First-principles data

tetragonal Co2 Re1 Ti3 (P4/mmm); HSE06 hybrid DFT; theoretical band gap 0.00 eV
hexagonal Ca1 Ga2 Pd4 Y1 (P6̄m2); DFT (PBEsol); theoretical band gap 0.00 eV
Ba4Cd2Bi3As (Cm); HSE06 hybrid DFT; theoretical band gap 0.41 eV
Ti4IrZn3 (P4/mmm); BEEF-vdW; theoretical band gap 0.00 eV
La2Y2PSbBi2 (P2/m), +1.2% biaxial strain in the (100) plane; r2SCAN meta-GGA; theoretical band gap 0.00 eV
Pb3CdSeTe3 (Amm2); HISS; theoretical band gap 1.18 eV
tetragonal Au1 Ru1 Zn1 Zr1 (I4̄m2); HSEsol; theoretical band gap 0.00 eV
orthorhombic Pd1 Y1 (Cmcm); HSEsol; theoretical band gap 0.00 eV
hexagonal C2 Nb4 P1 Si1 (P6̄m2); HSE06 hybrid DFT; theoretical band gap 0.00 eV
monoclinic Cs1 H2 N1 (Cm); DFT-LDA; theoretical band gap 1.58 eV
orthorhombic ordered In₀.₂Ga₀.₈P (Imm2); LC-ωPBE; theoretical band gap 6.53 eV
In3Ga2Sb5 (I-4m2); r2SCAN meta-GGA; theoretical band gap 0.00 eV